[LDA on r²SCAN+rVV10 geometries] a free-standing (0001) film of 7 cation layers cut from wurtzite (P63mc) ZnO, 2×2 cell, with 2 × (OH⁻ added on the positive face and H⁺ added on the negative face), doped with 1 In for Zn and 1 N for O per 36 Å² cell, dopants in the outermost cation layer at the polarization's negative face (remark: the same calculation in r2SCAN+rVV10 missed its lab check): segregation energy from the film's middle (negative if favorable) = -1.103 eV per In
[one-shot HSE06 on r²SCAN+rVV10 orbitals and geometries] isolated slab with 6 metal-atom layers built from bulk P42/nmc HfO2 in the (101) orientation, indexed on a 3.6 × 3.6 × 5.2 Å cell, bare, doped with 2 In for Hf and 1 O vacancy per 45 Å² cell, dopants in the outermost cation layer (remark: the same calculation in r2SCAN+rVV10 missed its lab check; includes the doped film's leaving its phase; the doped film is only metastable with the dopants in the middle; includes a rearrangement of a face with the dopants in the middle): segregation energy from the film's middle (negative if favorable) = -1.137 eV per In
[one-shot HSE06 on r²SCAN+rVV10 orbitals and geometries] freestanding AlN thin film with (0001) orientation and 7 cation layers derived from the wurtzite structure (P63mc), 2×2 cell, with 3 × (OH⁻ added on the positive face and H⁺ added on the negative face), doped with 1 In for Al per 33 Å² cell, dopants in the outermost cation layer at the polarization's negative face (remark: the same calculation in r2SCAN+rVV10 missed its lab check): segregation energy from the film's middle (negative if favorable) = -0.089 eV per In
[r²SCAN+rVV10] slab model of the orthorhombic Pca21 ZrO2 (100) surface (free-standing, 6 cation layers), polar axis c, 1×2 cell, bare, doped with 2 In for Zr and 1 O vacancy per 51 Å² cell, dopants in the second cation layer (remark: this method missed its lab check; the doped film is only metastable with the dopants in the middle; includes a rearrangement of a face with the dopants in the middle): segregation energy from the film's middle (negative if favorable) = -0.147 eV per In